First-principles data

We ran r2SCAN meta-GGA on the recoil ejection of Cl from the surface of dimerized Si(100) (2×1) carrying 5.1 Cl atoms/nm² on former H sites of an adlayer of one H per dimer atom (primary knock-on atom Cl in the topmost position, 1 Cl–Si bond to the slab, directed along the normal toward vacuum, 1.18 nm² cell, 0 K) (remark: this method missed its lab check on differences between elements' cohesive energies) and found that its frozen-atom removal energy (to take neutral Cl far away with every atom frozen) is 4.09 eV.